DFT results

formula; space group; system; functional; remark; result; experimental value
intermetallic Mg3IrCu2; P-3m1, #164; (10-10) surface, 11.4 Å film; r2SCAN+SOC; -; average DOS within approximately ±0.2 eV of the Fermi level 0.356 states/eV per atom; -
intermetallic CoPd3Ni4; I4/mmm, #139; (100) surface, 7.4 Å film; DFT (PBEsol); -; γ_surf 2.20 J/m2; -
intermetallic FeNi4; R-3m, #166; Au replacing Ni (AuNi) (next to 3 Fe and 9 Ni), 1 in 28; PET-OMat-S (machine-learned potential); -; substitution energy E_sub 0.61 eV; -
intermetallic BaCu; R-3m, #166; neutral Cu vacancy (VCu), 28-atom cell, Ba-rich; WC; doubtful: it includes the strain energy of another functional's geometry; formation energy E_f 0.80 eV; -
PbNbO3 (lead niobium oxide); Pm-3m, #221; In replacing Pb (InPb), 25% In; DFT-LDA; -; average DOS within approximately ±0.4 eV of the Fermi level 0.298 states/eV per atom; -
full-Heusler MnCo2Si; -; Au replacing Si (AuSi), 1 in 8; MACE-MPA-0 (machine-learned potential); -; substitution energy E_sub 2.57 eV; -
YCuSTe; P21/c, #14; (100) surface, 12.4 Å film; MS1; doubtful: it includes the strain energy of another functional's geometry; γ_surf 0.69 J/m2; -
intermetallic Y8Ag2Ga; C2/m, #12; (100) surface, 8.4 Å film; DFT (PBEsol); -; average DOS within approximately ±0.2 eV of the Fermi level 1.309 states/eV per atom; -
Sb4SiSe4S4; Imm2, #44; -; MS2; -; enthalpy of formation -0.29 eV/atom; -
intermetallic V3Mn2Al2; R-3m, #166; -; DFT (PBEsol); -; "average DOS within approximately ±0.4 eV of the Fermi level 0.783 states/eV per atom; spin polarization near E_F -20.87 %; largest local magnetic moment (spin contribution) 0.707 Bohr magnetons"; -
V12Pt3As (vanadium platinum arsenide); Pmmm, #47; neutral vanadium vacancy (Vac_V) (site 4 of 5), 32-atom cell, from the pure elements; MACE-MPA-0 (machine-learned potential); -; formation energy E_f 2.03 eV; -
montroydite (HgO); Pnma; -; rev-vdW-DF2; -; optical transition energy (median) 4.936 eV; -
intermetallic Rh2Pd; P-3m1, #164; (0001) surface, 19.8 Å film; WC; doubtful: it includes the strain energy of another functional's geometry; γ_surf 2.60 J/m2; -
AgNi2GaF8 (silver nickel gallium fluoride); Cmmm, #65; (100) surface, 10.0 Å film; DFT (PBEsol); doubtful: the gap is so narrow that the bands may be crossed or inverted; calculated VBM–CBM gap 0.05 eV; -
Heusler Co2MnGa; -; -; DFT-LDA; -; "average DOS within approximately ±0.4 eV of the Fermi level 0.755 states/eV per atom; spin polarization near E_F 61.91 %; largest local magnetic moment (spin contribution) 2.574 Bohr magnetons"; ordered moment = 3 μB (L21, for Mn)
SnGe3O8; C2, #5; In replacing Ge (InGe) (site 2 of 2), 1 in 6; PBEsol+D3(BJ); -; "total spin magnetic moment of the cell 1 Bohr magnetons; largest local magnetic moment (spin contribution) 0.167 Bohr magnetons"; -
intermetallic Ta8Pt; I4/mmm, #139; neutral Pt-on-Ta antisite defect (PtTa) (8-fold site), 27-atom cell; DFT (PBEsol); -; average DOS within approximately ±0.4 eV of the Fermi level 0.832 states/eV per atom; -
InGa4AlAs6 (indium gallium aluminum arsenide); P3, #143; -; r2SCAN meta-GGA; -; "density 5.087 g/cm^3; average nearest-neighbor distance 2.467 angstrom; lattice constant a 7.011 angstrom; unit-cell edge length c 6.673 angstrom; mean interatomic distance between arsenic and its 4 nearest neighbouring atoms 2.488 angstrom"; -
Ti5WCo4; P4/mmm; (101) surface, 11.8 Å film; r2SCAN meta-GGA; -; average DOS within approximately ±0.2 eV of the Fermi level 1.183 states/eV per atom; -
BeCdHgTe3 (beryllium cadmium mercury telluride); Cm, #8; -; HSE06 hybrid DFT; -; calculated VBM–CBM gap 1.49 eV; -
EuIn2Ir4Ge4 (europium indium iridium germanide); I-42m, #121; -; SevenNet-0 (machine-learned potential); -; enthalpy of formation -0.50 eV/atom; -
GeTiSe3; R-3, #148; -; r2SCAN+rVV10; -; "lattice constant a 6.367 angstrom; unit-cell edge length c 19.46 angstrom; density 5.212 g/cm^3; average nearest-neighbor distance 2.426 angstrom; mean spacing of neighbouring layers 6.488 angstrom"; -
InGaSb2 (indium gallium antimonide); Pm, #6; neutral In vacancy (VIn) (site 3 of 3), 24-atom cell, from the pure elements; N12; doubtful; formation energy E_f 1.82 eV; -
HfVS2Se2; -; Cr replacing vanadium (Cr_V) in a sheet, 1 in 6; HSE06 hybrid DFT; -; "average DOS within approximately ±0.4 eV of the Fermi level 0.123 states/eV per atom; spin polarization near E_F 27.19 %; total spin magnetic moment of the cell 7.471 Bohr magnetons; largest local magnetic moment (spin contribution) 3.000 Bohr magnetons"; -
Hf2Ta2TeSe; Imma, #74; -; r2SCAN+D3(BJ); -; mean interatomic distance between tellurium and its 5 nearest neighbouring atoms 2.934 angstrom; -
Sn2S3Te; P1; neutral Te vacancy (site 2 of 2), 24-atom cell, from the pure elements; rVV10; -; formation energy E_f 0.23 eV; -
Zr3Ru2Si4; C2/m; (010) surface, 4.0 Å film; PET-MAD-S 1.6 (machine-learned potential); -; γ_surf 2.14 J/m2; -
CaRuB (calcium ruthenium boride); P4/nmm, #129; -; HISS; -; atomic volume 21.7 A^3/atom; -
Cu4Hg2PbGeS6Se2; Cm, #8; -; r2SCAN meta-GGA; -; "mean interatomic distance between lead and its 4 nearest neighbouring atoms 2.582 angstrom; mean interatomic distance between germanium and its 4 nearest neighbouring atoms 2.321 angstrom"; -
Mg7In; C2/m; neutral Mg vacancy (next to 2 In and 10 Mg), 32-atom cell; mBEEF; -; average DOS within approximately ±0.4 eV of the Fermi level 0.416 states/eV per atom; -
Zr8C5N3; R-3m, #166; O replacing N (ON), 1 in 6; DFT (PBEsol); -; substitution energy E_sub -1.85 eV; -
intermetallic Ta7Ag; Im-3m, #229; -; r2SCAN meta-GGA; -; enthalpy of formation 0.15 eV/atom; -